compound, symmetry, method, result
BeZnGe2As4, "I-4, tetragonal", r²SCAN, √⟨u_c²⟩ of Be at 298 K 0.096 Å; r.m.s. amplitude of thermal vibration of Be transverse to the c-axis at T = 298 K 0.097 Å; √⟨u_c²⟩ of Zn at 298 K 0.097 Å; r.m.s. amplitude of thermal vibration of Zn transverse to the c-axis at T = 298 K 0.096 Å; √⟨u_c²⟩ of Ge at 298 K 0.080 Å; r.m.s. amplitude of thermal vibration of Ge transverse to the c-axis at T = 298 K 0.083 Å
Ag2MgGeSe4, "I-4, tetragonal", r2SCAN+rVV10, √⟨u_c²⟩ of Se at 298 K 0.157 Å; r.m.s. amplitude of thermal vibration of Se transverse to the c-axis at T = 298 K 0.140 Å
Al5As3Se3, "Pmm2, orthorhombic", r²SCAN, rms displacement of Al along the a axis at 298 K 0.097 Å; b-axis RMS displacement of Al at 298 K 0.095 Å; √⟨u_c²⟩ of Al at 298 K 0.099 Å; rms displacement of As along the a axis at 298 K 0.089 Å; b-axis RMS displacement of As at 298 K 0.089 Å; √⟨u_c²⟩ of As at 298 K 0.090 Å
Co(BF4)F, "C2/c, monoclinic", r2SCAN+U, rms displacement of Co along the a axis at 298 K 0.119 Å; b-axis RMS displacement of Co at 298 K 0.125 Å; √⟨u_c²⟩ of Co at 298 K 0.095 Å; rms displacement of B along the a axis at 298 K 0.116 Å; b-axis RMS displacement of B at 298 K 0.123 Å; √⟨u_c²⟩ of B at 298 K 0.132 Å
AgCd2AlO4, "I-42m, tetragonal", r²SCAN, √⟨u_c²⟩ of O at 298 K 0.126 Å; r.m.s. amplitude of thermal vibration of O transverse to the c-axis at T = 298 K 0.109 Å
ZnTaNbO6, P21212, r²SCAN, rms displacement of Zn along the a axis at 298 K 0.074 Å; b-axis RMS displacement of Zn at 298 K 0.080 Å; √⟨u_c²⟩ of Zn at 298 K 0.084 Å; rms displacement of Ta along the a axis at 298 K 0.056 Å; b-axis RMS displacement of Ta at 298 K 0.059 Å; √⟨u_c²⟩ of Ta at 298 K 0.059 Å
Ag2HgSiTe3Se, "Cm, monoclinic", r2SCAN+rVV10, rms displacement of Si along the a axis at 298 K 0.126 Å; b-axis RMS displacement of Si at 298 K 0.116 Å; √⟨u_c²⟩ of Si at 298 K 0.117 Å; rms displacement of Te along the a axis at 298 K 0.152 Å; b-axis RMS displacement of Te at 298 K 0.148 Å; √⟨u_c²⟩ of Te at 298 K 0.143 Å
LiSr3Be3(BO3)3F4, R3m, r²SCAN, √⟨u_c²⟩ of B at 298 K 0.087 Å; r.m.s. amplitude of thermal vibration of B transverse to the c-axis at T = 298 K 0.082 Å; √⟨u_c²⟩ of O at 298 K 0.113 Å; r.m.s. amplitude of thermal vibration of O transverse to the c-axis at T = 298 K 0.089 Å; √⟨u_c²⟩ of F at 298 K 0.113 Å; r.m.s. amplitude of thermal vibration of F transverse to the c-axis at T = 298 K 0.099 Å
MgCdS2, "P-4m2, tetragonal", r²SCAN, √⟨u_c²⟩ of Mg at 298 K 0.120 Å; r.m.s. amplitude of thermal vibration of Mg transverse to the c-axis at T = 298 K 0.114 Å; √⟨u_c²⟩ of Cd at 298 K 0.130 Å; r.m.s. amplitude of thermal vibration of Cd transverse to the c-axis at T = 298 K 0.129 Å; r.m.s. amplitude of thermal vibration of S transverse to the c-axis at T = 298 K 0.111 Å
Ga2TeS2, "Cc, monoclinic", r2SCAN+rVV10, rms displacement of Ga along the a axis at 298 K 0.107 Å; b-axis RMS displacement of Ga at 298 K 0.111 Å; √⟨u_c²⟩ of Ga at 298 K 0.104 Å; rms displacement of Te along the a axis at 298 K 0.109 Å; b-axis RMS displacement of Te at 298 K 0.105 Å; √⟨u_c²⟩ of Te at 298 K 0.096 Å
CaSc2VO6, "P1, triclinic", r2SCAN+U, rms displacement of Ca along the a axis at 298 K 0.079 Å; b-axis RMS displacement of Ca at 298 K 0.080 Å; √⟨u_c²⟩ of Ca at 298 K 0.088 Å; rms displacement of Sc along the a axis at 298 K 0.067 Å; b-axis RMS displacement of Sc at 298 K 0.068 Å; √⟨u_c²⟩ of Sc at 298 K 0.069 Å
CaAl2As2O7, R32, r²SCAN, √⟨u_c²⟩ of O at 298 K 0.113 Å; r.m.s. amplitude of thermal vibration of O transverse to the c-axis at T = 298 K 0.101 Å
Ga2TeSeS, Cc, r2SCAN+rVV10, rms displacement of Ga along the a axis at 298 K 0.111 Å; b-axis RMS displacement of Ga at 298 K 0.114 Å; √⟨u_c²⟩ of Ga at 298 K 0.106 Å; rms displacement of Te along the a axis at 298 K 0.112 Å; b-axis RMS displacement of Te at 298 K 0.108 Å; √⟨u_c²⟩ of Te at 298 K 0.100 Å
Cu2CdGeSe2S2, "Fmm2, orthorhombic", r²SCAN, rms displacement of S along the a axis at 298 K 0.098 Å; b-axis RMS displacement of S at 298 K 0.102 Å; √⟨u_c²⟩ of S at 298 K 0.101 Å
BaB5O7F3, "Cmc2_1, orthorhombic", r²SCAN, rms displacement of O along the a axis at 298 K 0.075 Å; b-axis RMS displacement of O at 298 K 0.164 Å; √⟨u_c²⟩ of O at 298 K 0.094 Å; rms displacement of F along the a axis at 298 K 0.143 Å; b-axis RMS displacement of F at 298 K 0.121 Å; √⟨u_c²⟩ of F at 298 K 0.182 Å
Cu2ZnGeTe3S, Cm, r2SCAN+rVV10, rms displacement of S along the a axis at 298 K 0.098 Å; b-axis RMS displacement of S at 298 K 0.102 Å; √⟨u_c²⟩ of S at 298 K 0.097 Å
CsVP2S7, "C2, monoclinic", r²SCAN, rms displacement of P along the a axis at 298 K 0.103 Å; b-axis RMS displacement of P at 298 K 0.114 Å; √⟨u_c²⟩ of P at 298 K 0.146 Å; rms displacement of S along the a axis at 298 K 0.135 Å; b-axis RMS displacement of S at 298 K 0.140 Å; √⟨u_c²⟩ of S at 298 K 0.162 Å
Ca2GaSbSe5, "Cmc2_1, orthorhombic", r2SCAN+rVV10, rms displacement of Sb along the a axis at 298 K 0.094 Å; b-axis RMS displacement of Sb at 298 K 0.101 Å; √⟨u_c²⟩ of Sb at 298 K 0.116 Å; rms displacement of Se along the a axis at 298 K 0.099 Å; b-axis RMS displacement of Se at 298 K 0.112 Å; √⟨u_c²⟩ of Se at 298 K 0.107 Å
TiV2MoO6, "R3, rhombohedral", r2SCAN+U, √⟨u_c²⟩ of O at 298 K 0.076 Å; r.m.s. amplitude of thermal vibration of O transverse to the c-axis at T = 298 K 0.074 Å
AgZnGaS3, Cm, r²SCAN, rms displacement of Ga along the a axis at 298 K 0.098 Å; b-axis RMS displacement of Ga at 298 K 0.099 Å; √⟨u_c²⟩ of Ga at 298 K 0.103 Å; rms displacement of S along the a axis at 298 K 0.102 Å; b-axis RMS displacement of S at 298 K 0.108 Å; √⟨u_c²⟩ of S at 298 K 0.104 Å
Ga2Se2S, "Imm2, orthorhombic", r2SCAN+rVV10, rms displacement of Ga along the a axis at 298 K 0.106 Å; b-axis RMS displacement of Ga at 298 K 0.100 Å; √⟨u_c²⟩ of Ga at 298 K 0.112 Å; rms displacement of Se along the a axis at 298 K 0.098 Å; b-axis RMS displacement of Se at 298 K 0.099 Å; √⟨u_c²⟩ of Se at 298 K 0.108 Å
Ag2ScAlSe4, Pmn21, r2SCAN+rVV10, rms displacement of Ag along the a axis at 298 K 0.235 Å; b-axis RMS displacement of Ag at 298 K 0.205 Å; √⟨u_c²⟩ of Ag at 298 K 0.188 Å; rms displacement of Sc along the a axis at 298 K 0.134 Å; b-axis RMS displacement of Sc at 298 K 0.144 Å; √⟨u_c²⟩ of Sc at 298 K 0.152 Å
Bi2In3S7, "Cmc2_1, orthorhombic", r2SCAN+rVV10, rms displacement of Bi along the a axis at 298 K 0.134 Å; b-axis RMS displacement of Bi at 298 K 0.128 Å; √⟨u_c²⟩ of Bi at 298 K 0.129 Å; rms displacement of In along the a axis at 298 K 0.143 Å; b-axis RMS displacement of In at 298 K 0.128 Å; √⟨u_c²⟩ of In at 298 K 0.140 Å
HgCd2Te2Se, "Cmc2_1, orthorhombic", r2SCAN+rVV10, rms displacement of Te along the a axis at 298 K 0.144 Å; b-axis RMS displacement of Te at 298 K 0.142 Å; √⟨u_c²⟩ of Te at 298 K 0.138 Å; rms displacement of Se along the a axis at 298 K 0.135 Å; b-axis RMS displacement of Se at 298 K 0.146 Å; √⟨u_c²⟩ of Se at 298 K 0.147 Å
BaAl2GeS6, "P1, triclinic", r²SCAN, rms displacement of Ba along the a axis at 298 K 0.150 Å; b-axis RMS displacement of Ba at 298 K 0.157 Å; √⟨u_c²⟩ of Ba at 298 K 0.147 Å; rms displacement of Al along the a axis at 298 K 0.104 Å; b-axis RMS displacement of Al at 298 K 0.099 Å; √⟨u_c²⟩ of Al at 298 K 0.098 Å
YAsS3, "Ama2, orthorhombic", r2SCAN+rVV10, rms displacement of S along the a axis at 298 K 0.122 Å; b-axis RMS displacement of S at 298 K 0.149 Å; √⟨u_c²⟩ of S at 298 K 0.150 Å
Cu2ZnSnSe3S, P1, r²SCAN, rms displacement of S along the a axis at 298 K 0.100 Å; b-axis RMS displacement of S at 298 K 0.099 Å; √⟨u_c²⟩ of S at 298 K 0.097 Å
ZnGa2SeS3, "P1, triclinic", r²SCAN, rms displacement of Se along the a axis at 298 K 0.093 Å; b-axis RMS displacement of Se at 298 K 0.095 Å; √⟨u_c²⟩ of Se at 298 K 0.099 Å; rms displacement of S along the a axis at 298 K 0.096 Å; b-axis RMS displacement of S at 298 K 0.096 Å; √⟨u_c²⟩ of S at 298 K 0.092 Å
CoZr2S4, Cm, r²SCAN, rms displacement of S along the a axis at 298 K 0.080 Å; b-axis RMS displacement of S at 298 K 0.081 Å; √⟨u_c²⟩ of S at 298 K 0.080 Å
SrMo3(BO3)4, "P1, triclinic", r2SCAN+U, rms displacement of B along the a axis at 298 K 0.071 Å; b-axis RMS displacement of B at 298 K 0.072 Å; √⟨u_c²⟩ of B at 298 K 0.071 Å; rms displacement of O along the a axis at 298 K 0.086 Å; b-axis RMS displacement of O at 298 K 0.086 Å; √⟨u_c²⟩ of O at 298 K 0.088 Å
Cu2MgSiSeS3, "Cm, monoclinic", r²SCAN, rms displacement of S along the a axis at 298 K 0.095 Å; b-axis RMS displacement of S at 298 K 0.094 Å; √⟨u_c²⟩ of S at 298 K 0.091 Å
BaAg2SiSeS3, "P1, triclinic", r²SCAN, rms displacement of Si along the a axis at 298 K 0.097 Å; b-axis RMS displacement of Si at 298 K 0.098 Å; √⟨u_c²⟩ of Si at 298 K 0.098 Å; rms displacement of Se along the a axis at 298 K 0.123 Å; b-axis RMS displacement of Se at 298 K 0.112 Å; √⟨u_c²⟩ of Se at 298 K 0.113 Å